DD-PBE0 on HSE06 geometries gives the Ca_Hf defect in monoclinic HfO₂ (P2₁/c) (q = -1, S = 1/2, approximately C1 symmetry) (remark: this charge is never the stable one) a sum of Ca atomic spin populations of 0.00 electrons, a sum of Hf atomic spin populations of -0.03 electrons and a sum of O atomic spin populations of 1.03 electrons.